First-principles data

Calculations on ScHo3O6 (R-3) with HSE06 hybrid DFT (remark: 4f levels left out) yield a computed least direct gap of 6.09 eV and a computed band gap with spin-orbit coupling of 6.07 eV.